Simulation summary

Q: What does r2SCAN give for monoclinic RuPt<sub>5</sub> [C2/m, monoclinic]?
A: The average net Bader charge per Ru atom is 0.48 e and the average net Bader charge per Pt atom is -0.10 e.

Task: estimate the r2SCAN result for monoclinic Sr<sub>2</sub>PtAu<sub>2</sub> [C2/m, monoclinic].
Answer: average volume of strontium atoms by Bader partitioning 19.7 Å³, average volume of platinum atoms by Bader partitioning 29.6 Å³ and average volume of gold atoms by Bader partitioning 32.2 Å³

Q: What does r2SCAN give for cubic TcAl<sub>12</sub> [Im-3, cubic]?
A: The formation energy from the elements is -0.17 eV/atom.

Q: What does r2SCAN give for hexagonal Ca<sub>6</sub>Pd<sub>2</sub>Si [P-62m, hexagonal]?
A: The Ca 3d projected DOS at the Fermi level (states/eV per Ca atom) is 0.44, the Pd 4d projected DOS at the Fermi level (states/eV per Pd atom) is 0.078 and the Si 3p projected DOS at the Fermi level (states/eV per Si atom) is 0.43.

Q: What does r2SCAN+rVV10 give for tetragonal BaMnSb<sub>2</sub> [I4/mmm, tetragonal]?
A: The C11 is 88.7 GPa, the C12 is 20.6 GPa, the C13 is 26.0 GPa, the C33 is 62.8 GPa, the C44 is 29.8 GPa and the C66 is 37.9 GPa.

Task: estimate the r2SCAN shifted to the HSE06 gap result for PbCrSeO6 [C2].
Answer: computed offset of the absorption onset above the band gap 0.06 eV, threshold energy for direct absorption of 10 per micrometer 2.05 eV, α<sub>direct</sub> at λ = 589 nm 13 per μm and ideal solar cell efficiency η (thickness L = 0.5 μm, direct absorption) 20.6 %

Q: What does r2SCAN+rVV10 give for CsRbGeI4 [I4mm]?
A: The per-atom electron population of the occupied Cs(5p) states is 6.0, the VBM-referenced center of mass of the occupied Cs 5p partial DOS is -8.36 eV, the per-atom electron population of the occupied Rb(4p) states is 6.0, the VBM-referenced center of mass of the occupied Rb 4p partial DOS is -11.19 eV, the per-atom electron population of the occupied Ge(4s) states is 1.9 and the VBM-referenced center of mass of the occupied Ge 4s partial DOS is -7.14 eV.

Q: What does r2SCAN give for BiGaCr2S6 [P21/m]?
A: The Cr-site μ<sub>spin</sub> magnitude (incl. SOC) is 2.77 Bohr magnetons.

Q: What does r2SCAN+rVV10 give for tetragonal Na<sub>5</sub>I<sub>4</sub>Br [I4/mmm, tetragonal]?
A: The electron band mass is 0.31 m₀.

Task: estimate the r2SCAN result for Ru3Al2B2 [Cmmm].
Answer: absorption cross section per unit volume of a small sphere in water from 400 to 700 nm 15 μm²/μm³ and absorption cross section per unit volume of a small sphere in water from 700 to 1350 nm 7.1 μm²/μm³

Q: What does r2SCAN give for hexagonal Lu<sub>5</sub>Rh<sub>3</sub> [P6<sub>3</sub>/mcm, hexagonal]?
A: The average net Bader charge per Lu atom is 1.33 e and the average net Bader charge per Rh atom is -2.22 e.

Q: What does r2SCAN give for orthorhombic Mo<sub>3</sub>CrB<sub>4</sub> [Amm2, orthorhombic]?
A: The Curie transition temperature is 302 K, the MFA critical temperature T<sub>c</sub> is 450 K, the paramagnetic Curie temperature θ<sub>p</sub> is 450 K and the energy width of the spin-wave spectrum is 261 meV.